MEAM (force field) gives FeCo (space group R-3m, rhombohedral) a relative total energy (Amm2 phase taken as zero) of -26.03 meV/atom.
revPBE predicts that NbTaP2 (space group Pmm2, orthorhombic) (ordering with Pmm2 symmetry, 25% of pairs unlike) has a density of states within about 0.4 eV of the Fermi energy of 0.223 states/eV per atom.
PBE0@PBE gives Ba2ZnN2 (space group I4/mmm) (-3% biaxial strain in the (100) plane) a calculated direct gap Eg,dir of 1.687 eV.
MS2 gives NaCl-type cadmium(II) telluride (remark: doubtful: it includes the strain energy of another functional's geometry) a formation energy from the elements of -0.26 eV per atom. Experiment gives CdTe (zincblende, F-43m) a formation enthalpy of -22.1 kcal/mol.
PBEsol gives a two-dimensional crystal of GaIn5Te2Se4 (isotropic in-plane strain of +1.5%) (remark: doubtful) an electron affinity of 4.61 eV.
r2SCAN+rVV10 predicts that 1T-iron dichloride (space group P-3m1, trigonal) (in the unit cell of FeBr2) has a density of states within about 0.2 eV of the Fermi energy of 0.962 states/eV per atom, a mean Fermi speed of 1.247 10⁵ m/s, a spin polarization near the Fermi level of -100 % and a highest spin moment of any atom of 3.634 μB. When unstrained FeCl2 (hexagonal, R-3m) is measured, the ordered moment is 4.4 μB (for Fe, neutron diffraction).
LDA predicts that NiSn (space group Pnma) (remark: without LO-TO splitting) has a highest optical phonon frequency at Γ of 227 1/cm.
PBE gives SnZnCdO4 (space group Pmma, orthorhombic) a lattice parameter a of 6.269 Å, a cell length b of 3.306 Å, a c of 9.071 Å, a mass density of 6.368 g/cm³ and a nearest-neighbor distance averaged over all atoms of 2.061 Å.
mBJ gives CoRh2O4 (space group Fd-3m) (+2% biaxial strain in the (001) plane) a total magnetic moment per atom of 0.00 μB per atom.
PBE gives Ge3C2 (space group Cm, monoclinic) a lattice parameter a of 19.45 Å, a cell length b of 3.082 Å, a c of 4.867 Å, a mass density of 5.673 g/cm³, a nearest-neighbor distance averaged over all atoms of 1.949 Å and an angle β between the conventional lattice vectors a and c of 103.9 °.
r2SCAN gives Zr2CN (space group P4/mmm) (+3.6% shear strain between [110] and [001]) a nearest-neighbor distance averaged over all atoms of 2.294 Å, a minimum first-shell distance around N of 2.290 Å and a longest N bond length in the first coordination shell of 2.376 Å.
PBEsol predicts that NiPt2Fe (space group P4/mmm, tetragonal) has a lattice parameter a of 3.810 Å, a c of 3.629 Å, a mass density of 15.90 g/cm³, a nearest-neighbor distance averaged over all atoms of 2.631 Å, a minimum first-shell distance around Ni of 2.631 Å and a longest Ni bond length in the first coordination shell of 2.694 Å. When it is measured, a = 3.871, c = 3.635 Å (ferronickelplatinum) and the density is 15.39 g/cm³ (ferronickelplatinum, calculated from X-ray cell).